SnGeSe2 (space group Pmn21), biaxial ε∥ = -0.75%, (010) plane by hybrid DFT (HSE06) => theoretical minimum direct energy gap 1.147 eV